Computed values

At the r2SCAN+rVV10 level, the copper platinum fluoride Cu<sub>2</sub>PtF<sub>6</sub> (space group C2/c) shows a formation enthalpy of -1.6 eV atom⁻¹. According to DFT-r2SCAN, a randomly substituted solid solution of Ba<sub>x</sub>Ca<sub>1−x</sub>WO<sub>4</sub> (x = 0.25) (space group I4<sub>1</sub>/a) has a formation enthalpy of -2.9 eV atom⁻¹. According to DFT-r2SCAN, a randomly substituted solid solution of SrW<sub>x</sub>Cr<sub>1−x</sub>O<sub>4</sub> (x = 0.25) (space group I4<sub>1</sub>/a) has a formation enthalpy of -2.6 eV atom⁻¹. According to r2SCAN+U, a randomly substituted solid solution of Ca<sub>x</sub>Sr<sub>1−x</sub>V<sub>4</sub>O<sub>9</sub> (x = 0.75) (space group P4/n) has a formation enthalpy of -2.7 eV atom⁻¹. At the r2SCAN+U level, the magnesium vanadium oxide MgV<sub>4</sub>O<sub>8</sub> (space group C2) shows a formation enthalpy of -2.5 eV atom⁻¹. At the DFT-r2SCAN level, a random alloy of Mg0.246Ca0.754S (space group Fm-3m) shows a formation enthalpy of -2.2 eV atom⁻¹. According to DFT-r2SCAN, the magnesium nickel oxide MgNi<sub>2</sub>O<sub>4</sub> (space group I4<sub>1</sub>/amd) has a formation enthalpy of -1.6 eV atom⁻¹. At the r2SCAN+U level, a randomly substituted solid solution of LaTi<sub>x</sub>Pd<sub>1−x</sub>O<sub>3</sub> (x = 0.25) (space group Pnma) shows a formation enthalpy of -2.6 eV atom⁻¹. At the r2SCAN+rVV10 level, NiBi<sub>2</sub> intermetallic (space group P-3m1) shows a formation enthalpy of 0.0 eV atom⁻¹. At the DFT-r2SCAN level, a randomly substituted solid solution of CuGa(S<sub>1−x</sub>Se<sub>x</sub>)<sub>2</sub> (x = 0.25) (space group I-42d) shows a formation enthalpy of -0.7 eV atom⁻¹. According to r2SCAN+U, the calcium molybdenum oxide Ca<sub>6</sub>MoO<sub>8</sub> (space group I4/mmm) has a formation enthalpy of -3.1 eV atom⁻¹. According to r2SCAN+rVV10, Ge1 Rh1 S3 (space group C2/m) has a formation enthalpy of -0.4 eV atom⁻¹. At the DFT-r2SCAN level, a random alloy of Cu2ZnSn0.875Ge0.125S4 (space group Pmn21) shows a formation enthalpy of -0.6 eV atom⁻¹. At the DFT-r2SCAN level, the zirconium niobium carbide ZrNb<sub>2</sub>C<sub>2</sub> (space group Immm) shows a formation enthalpy of -0.7 eV atom⁻¹. At the r2SCAN+rVV10 level, a random alloy of Cd0.625Ag0.375S (space group P63mc) shows a formation enthalpy of -0.4 eV atom⁻¹. According to DFT-r2SCAN, a random alloy of BaZr0.7Si0.3(PO4)2 (space group C2/m) has a formation enthalpy of -3.0 eV atom⁻¹. According to DFT-r2SCAN, a random alloy of Si0.933Nb0.067C (space group F-43m) has a formation enthalpy of -0.2 eV atom⁻¹. At the DFT-r2SCAN level, Ag3 P6 Si3 Sn2 (space group I-43m) shows a formation enthalpy of -0.2 eV atom⁻¹. According to r2SCAN+U, a randomly substituted solid solution of Sr<sub>2</sub>V<sub>0.25</sub>Ru<sub>0.75</sub>O<sub>4</sub> (space group I4/mmm) (remark: One of its two starts of the spins gave no result, and may have been far lower, so its energies are only upper limits) has a formation enthalpy of -2.6 eV atom⁻¹. At the r2SCAN+U level, a randomly substituted solid solution of Zn(V<sub>x</sub>Cr<sub>1−x</sub>)<sub>2</sub>O<sub>4</sub> (x = 0.75) (space group I4<sub>1</sub>/a) shows a formation enthalpy of -2.3 eV atom⁻¹. According to DFT-r2SCAN, Ba1 F1 Ga1 O4 Sr2 (space group I4/mcm) has a formation enthalpy of -3.0 eV atom⁻¹. According to DFT-r2SCAN, a randomly substituted solid solution of Zr<sub>5</sub>Si<sub>1.5</sub>Ir<sub>1.5</sub> (space group P6<sub>3</sub>/mcm) has a formation enthalpy of -0.8 eV atom⁻¹. According to DFT-r2SCAN, a randomly substituted solid solution of Co<sub>2</sub>Mn<sub>0.75</sub>Hf<sub>0.25</sub>Sn (space group Fm-3m) has a formation enthalpy of -0.2 eV atom⁻¹. At the r2SCAN+rVV10 level, a randomly substituted solid solution of AlSb<sub>1−x</sub>P<sub>x</sub> (x = 0.109) (space group F-43m) shows a formation enthalpy of -0.3 eV atom⁻¹. According to r2SCAN+rVV10, the yttrium bismuth gallium sulfide Y<sub>2</sub>BiGaS<sub>6</sub> (space group P2<sub>1</sub>/m) has a formation enthalpy of -1.5 eV atom⁻¹. At the DFT-r2SCAN level, a randomly substituted solid solution of (Ba<sub>x</sub>Sr<sub>1−x</sub>)<sub>2</sub>SiO<sub>4</sub> (x = 0.25) (space group Pnma) (remark: The cell didn't keep the structure that is given, since the atoms of one kind of site moved 0.33 Å together, so its values are those of a distorted form) shows a formation enthalpy of -3.3 eV atom⁻¹. According to DFT-r2SCAN, La2 O4 (space group C2/m) has a formation enthalpy of -3.1 eV atom⁻¹. At the r2SCAN+rVV10 level, F1 P1 Si1 (space group R3m) shows a formation enthalpy of -1.4 eV atom⁻¹. At the DFT-r2SCAN level, a randomly substituted solid solution of Zn<sub>x</sub>Sn<sub>1−x</sub>Se (x = 0.743) (space group F-43m) (remark: The cell didn't keep the structure that is given, since its atoms moved up to 1.4 Å from their sites and it was strained by 7%, so its values are those of a distorted form) shows a formation enthalpy of -0.6 eV atom⁻¹. According to r2SCAN+rVV10, a randomly substituted solid solution of CdS<sub>1−x</sub>Se<sub>x</sub> (x = 0.114) (space group P6<sub>3</sub>mc) has a formation enthalpy of -0.8 eV atom⁻¹. According to r2SCAN+rVV10, a randomly substituted solid solution of Ga<sub>x</sub>Al<sub>1−x</sub>Sb (x = 0.622) (space group F-43m) has a formation enthalpy of -0.2 eV atom⁻¹. At the DFT-r2SCAN level, a randomly substituted solid solution of Sr<sub>x</sub>Ca<sub>1−x</sub>WO<sub>4</sub> (x = 0.1) (space group I4<sub>1</sub>/a) shows a formation enthalpy of -2.9 eV atom⁻¹.